First-principles data

amorphous As34S43Se23 was studied in r2SCAN with HSE06's shift (remark: a learned potential made the glass; this method failed a lab check: Tauc gap, between like materials), where its calculated Tauc gap equals 1.91 eV. Within r2SCAN with HSE06's shift, melt-quenched amorphous GeTeS (atomic ratio Ge:Te:S = 40:37:23) (remark: a learned potential made the glass) is found to have a refractive index at 1550 nm of 3.756. amorphous As19Ga6S75 was studied in r2SCAN+rVV10 (remark: a learned potential made the glass), where its density equals 2.747 g/cm³, its Young's modulus equals 15.5 GPa, its mean coordination equals 2.33, its mean bond length equals 2.214 Å and its formation energy equals -0.0782 eV/atom. melt-quenched amorphous In36.2Sn3.1O60.6 was studied in DFT (r2SCAN) (remark: a learned potential made the glass), where its static dielectric constant equals 15.4. amorphous Hf57La23W20 oxide was studied in r2SCAN with HSE06's shift (remark: a learned potential made the glass), where its calculated Tauc gap equals 4.24 eV and its refractive index at 633 nm equals 2.041. Within r2SCAN with HSE06's shift, melt-quenched amorphous Si–O–N (41.3 at.% Si, 10.6 at.% O and 48.1 at.% N) (remark: a learned potential made the glass) is found to have a calculated Tauc gap of 4.58 eV and a refractive index at 633 nm of 1.963. Within r2SCAN+rVV10, melt-quenched amorphous Ge5SiSe4 (remark: a learned potential made the glass) is found to have a density of 4.552 g/cm³, a Young's modulus of 42.1 GPa, a mean coordination of 3.19, a mean bond length of 2.438 Å and a formation energy of -0.0834 eV/atom. Within r2SCAN with HSE06's shift, melt-quenched amorphous Hf–Si–Sc–Al–O (21.3 at.% Hf, 6.5 at.% Si, 4.5 at.% Sc, 2.1 at.% Al and 65.6 at.% O) (remark: a learned potential made the glass) is found to have a calculated Tauc gap of 5.66 eV and a refractive index at 633 nm of 1.946. amorphous In39Sn35Zr26 oxide was studied in r2SCAN+rVV10 (remark: a learned potential made the glass), where its density equals 6.407 g/cm³, its Young's modulus equals 118 GPa, its mean coordination of the cations equals 5.93, its mean bond length equals 2.119 Å and its formation energy equals -2.28 eV/atom. melt-quenched amorphous Al–Si–Ti–O (22.6 at.% Al, 12.6 at.% Si, 1.9 at.% Ti and 62.9 at.% O) was studied in r2SCAN with HSE06's shift (remark: a learned potential made the glass), where its refractive index at 633 nm equals 1.640. amorphous Si15Te85 was studied in r2SCAN+rVV10 (remark: a learned potential made the glass), where its density equals 5.162 g/cm³, its Young's modulus equals 18.9 GPa, its mean coordination equals 2.39, its mean bond length equals 2.682 Å and its formation energy equals 0.0753 eV/atom. Within r2SCAN+rVV10, melt-quenched amorphous In–Ga–Al–Sn–O (11.9 at.% In, 9.6 at.% Ga, 9.2 at.% Al, 7.7 at.% Sn and 61.5 at.% O) (remark: a learned potential made the glass) is found to have a density of 5.686 g/cm³, a Young's modulus of 129 GPa, a mean coordination of the cations of 5.16, a mean bond length of 1.998 Å and a formation energy of -2.16 eV/atom.